DFT-r2SCAN run on CdCr2SeS3 (space group Imm2) finished: theoretical energy gap = 1.19 eV